Simulation summary

| Crystal | Space group | System | Method | Remark | Result |
|---|---|---|---|---|---|
| ferroelectric orthorhombic HfO<sub>2</sub> | - | complex of F replacing O and Ti replacing Hf, charge +2, spin 1/2, on the O site with 3 Hf at a mean 2.10 Å, about C1 symmetry, nucleus: F with 2 Hf at 2.10 to 2.22 Å and 1 Ti at 2.47 Å, part of the defect, 2.77 Å from the atom with the most spin | r²SCAN on HSE06 geometries | the electron may be partly the host's own | ∫(ρ↑ − ρ↓) dV over the atom's Voronoi cell -0.002 electrons |
| 4H-SiC | P63mc | Sc on Si's site next to Sc on Si's site, 4H polytype, charge -1, spin 1/2, on the quasi-cubic site of Si and the quasi-cubic site of Si, about C1 symmetry, nucleus: Sc with 4 C at 2.09 to 2.14 Å, part of the defect, 2.09 Å from the atom with the most spin | r²SCAN on HSE06 geometries | - | ∫(ρ↑ − ρ↓) dV over the atom's Voronoi cell 0.085 electrons |
| HfZrO4 | Pc | Ta on Hf's site next to a vacancy of O, polar orthorhombic phase, Hf and Zr in alternate (001) planes, charge 0, spin 1/2, on the O site with 2 Hf and 2 Zr at a mean 2.19 Å, about C1 symmetry, nucleus: Zr with 6 O at 2.07 to 2.21 Å, 3.32 Å from the atom with the most spin | DD-PBE0 on HSE06 geometries | - | ∫(ρ↑ − ρ↓) dV over the atom's Voronoi cell 0.035 electrons |
| w-AlN | - | complex of C replacing N and C replacing N, charge +3, spin 1/2, about Cs symmetry, nucleus: Al with 3 N at 1.81 to 2.19 Å, 2 C at 1.93 to 2.24 Å and 2 Al at 2.61 Å, 2.24 Å from the atom with the most spin | HSE06 hybrid DFT | - | ∫(ρ↑ − ρ↓) dV over the atom's Voronoi cell 0.104 electrons; site-projected net spin of s character (PAW sphere) 0.016 electrons; local p-channel spin population (PAW-sphere projection) 0.034 electrons; d contribution to the site's PAW-sphere spin magnetisation 0.014 electrons |